Simulation summary

- Cu7In6 (space group R-3m), (10-11) slab, 4.4 Å thick: r2SCAN+D3(BJ)-ATM DOS near E_F (about ±0.2 eV) 0.463 states/eV per atom
- In5N2P2Sb (space group I-4m2), (100) surface, 7.8 Å film: DFT (PBEsol) DOS near E_F (about ±0.2 eV) 0.110 states/eV per atom
- SrRhGa (space group P4/nmm), (101) slab, 3.7 Å thick: HSE06 hybrid DFT (remark: doubtful) DOS near E_F (about ±0.2 eV) 0.392 states/eV per atom
- Ca2RhZn3, (10-10) thin film, ca. 9 Å thick, in the ordered crystal's own setting, outermost Ca sites occupied by Y: optB88-vdW DOS near E_F (about ±0.2 eV) 0.698 states/eV per atom
- Sr2Ag2In (space group C2/c), (100) surface, 10.3 Å film: r2SCAN+rVV10 DOS near E_F (about ±0.2 eV) 0.575 states/eV per atom
- NiAuAgIn2 (space group P3m1), (11-20) surface, 4.4 Å film: r2SCAN meta-GGA (remark: doubtful) DOS near E_F (about ±0.2 eV) 0.511 states/eV per atom
- MoPAs (space group Cmc21), (010) surface, 5.7 Å film: DFT (PBEsol) DOS near E_F (about ±0.2 eV) 0.750 states/eV per atom
- Sr2TaO4 (space group I4/mmm), (100) slab, 6.0 Å thick: HSE06 hybrid DFT DOS near E_F (about ±0.2 eV) 0.310 states/eV per atom